Calculated properties

We ran PBEsol on HSE06 geometries on C on Ge's site next to interstitial H in diamond-cubic Ge (Fd-3m) (at the measured lattice, charge 0, spin 1/2, about C3v symmetry, nucleus: Ge with 4 Ge at 2.44 to 2.45 Å, 7.74 Å from the atom with the most spin, mean of 3 alike) (remark: the isotropic part lacks core polarization) and found that its isotropic component of the germanium-73 hyperfine tensor is -5.14 MHz and its ⁷³Ge dipolar hyperfine constant T (A∥ = a$_{iso}$ + 2T) is -0.47 MHz.